r2SCAN run on rhombohedral V2O3, -2.4% (10-10) biaxial strain finished: c-axis length = 13.68 angstrom, volumetric mass density = 5.063 g cm⁻³, avg. NN distance rNN = 1.940 angstrom, minimum first-shell coordination distance d_min of V = 1.935 angstrom, longest V bond length in the first coordination shell = 2.065 angstrom, out-of-plane strain ε⊥ for the (10-10) orientation = 3.181 % [experiment: unstrained V2O3 (corundum, R-3c): a = 4.952, c = 14.005 Å (298 K); unstrained V2O3 (rhombohedral, R-3c): density 4.843 g/cm³ (298 K)]
r2SCAN run on Pb4Se2STe (space group Cm), +1% uniaxial strain along [001] finished: strain energy = 0.496 meV per atom, uniaxial normal stress (compression negative) = 0.527 GPa
BEEF-vdW run on CaLiYIn (space group F-43m) (remark: without LO-TO splitting) finished: highest phonon wavenumber at q = 0 (without LO–TO splitting) = 298 cm^-1
PET-OMAD-S (machine-learned potential) run on SrMgPd2Ga (space group I-4m2) finished: ΔEf = -0.63 eV atom⁻¹
SCAN run on ZnInAlTe4 (space group I-4) finished: hole effective mass mh* harmonically averaged over directions = 0.272 m₀
WC run on Au3InSb2 (space group I4/mmm), under +5.4% shear between [100] and [001] finished: electronic density of states near the Fermi level (within about 0.2 eV) = 0.425 states/eV per atom
optB88-vdW run on VIr2Rh (space group P4/mmm), -2% (110) biaxial strain (remark: without LO-TO splitting) finished: highest phonon wavenumber at q = 0 (without LO–TO splitting) = 234 cm^-1
MACE-MPA-0 (machine-learned potential) run on ScGa2AlN4 (space group I-4) finished: V/N = 12.0 Å^3/atom
HSE06 run on TaRuRhNi (space group Pmmm) finished: electronic density of states near the Fermi level (within about 0.2 eV) = 0.443 states/eV per atom, average band velocity magnitude at EF = 4.993 10⁵ m/s
r2SCAN0 run on Rb2KTcO4 (space group I-4), at 10 GPa finished: calculated smallest valence-to-conduction band gap at the same k-point = 3.810 eV
PBEsol run on Sc3RuRh2Ga3 (space group P-62m) finished: bulk modulus B0 = 137 GPa
PET-OMAD-S (machine-learned potential) run on Sc3In3AlN7 (space group R3m) finished: lowest zone-centre optic mode frequency (negative when imaginary) = 67.21 cm^-1, direction-averaged lattice contribution to the thermal conductivity at 300 K = 6.177 W/mK, basal-plane (⊥ c) lattice thermal conductivity at T = 300 K = 6.446 W/mK, c-axis κ_lat at 300 K = 5.639 W/mK, isotopically pure lattice thermal conductivity κ_pure at 300 K, averaged over x, y and z = 6.180 W/mK
r2SCAN run on PdInSb (space group P4/nmm) finished: intrinsic resistivity at 300 K = 21.6 uOhm cm
SOGGA11 run on Cs3F2Br (space group P-3m1) finished: average high-frequency dielectric constant = 2.312, isotropically averaged refractive index n(λ → ∞) = 1.520, birefringence n∥ − n⊥ relative to the optic axis = 0.021
N12 run on BiPTe2I2 (space group Pm) (remark: doubtful) finished: electron effective mass = 0.25 m₀
LDA (VWN) run on Al2BiSbO8 (space group Immm) finished: calculated Eg = 0.48 eV
SevenNet-l3i5 (machine-learned potential) run on CsLiSeO4 (space group F-43m) finished: bulk modulus B0 = 32 GPa
DD-r2SCANH+SOC run on FrCs4HBr4 (space group I4/m), -1.5% uniaxial deformation along [100] finished: calculated Eg = 5.57 eV
optB88-vdW run on SrAgPt2Sn (space group I-4m2) finished: ΔEf = -0.62 eV atom⁻¹
MACE-MPA-0 (machine-learned potential) run on Cd7Sn (space group Fm-3m) finished: V/N = 23.7 Å^3/atom
HSE06 run on RbNaMg2Bi2 (space group P4mm) finished: calculated Eg = 0.68 eV
vdW-DF-cx run on K3BiF6 (space group R3) finished: GH = 10.68 GPa, Hill-averaged Young's modulus = 28.99 GPa, elastic constant C11 = 60.35 GPa, elastic constant C12 = 36.30 GPa, elastic constant C13 = 25.67 GPa, elastic constant C33 = 32.51 GPa
vdW-DF3-opt2 run on HfNbO4 (space group I-4m2) finished: V/N = 13.6 Å^3/atom
mBEEF run on KSnGaF6 (space group P312) finished: calculated smallest valence-to-conduction band gap at the same k-point = 4.511 eV